Calculated properties

cubic scandium mononitride (ScN) (space group #225), lattice fixed to that of InN by DFT (r2SCAN) => Poisson's ratio (Voigt–Reuss–Hill average) 0.153, aggregate compressional wave velocity VP 8.845 km/s, vt (polycrystal) 5.663 km/s, Debye temperature derived from elastic moduli 794.5 K [expt.: unstrained ScN (Fm-3m): Debye temperature 721 K]